Computed values

the study of adsorption in HSE06+D4 (starting from r2SCAN's structures) run on rock-salt NiO(100) surface, slab: large finished: adsorption energy E_ads of OH calculated using HSE06 with the D4 dispersion correction = 1.828 eV
r2SCAN run on orthorhombic FeCo2Al8 (Immm, no. 71) finished: minimum swap energy ΔE_swap over pairs of unlike atoms = 0.48 eV
r2SCAN run on tetragonal LaGdO2(001) surface (I41/amd, no. 141) finished: surface energy σ = 0.88 J m-2
r2SCAN, with faces that a learned potential relaxed and DFT didn't run on orthorhombic Ni5ZrO4(BO3)2 (Pnma, no. 62) finished: E_form of a 5 nm particle from MLFF-relaxed slabs not re-relaxed in DFT = -1.861 eV atom⁻¹